Crystal	Space group	Case	Method	Calculated minimum direct energy gap [eV]
PbZrTi2O7	P21/m	on the lattice of PbHf2ZrO7	r2SCAN+rVV10	3.017
In4AlP3As2	Imm2	-	r2SCAN	0.888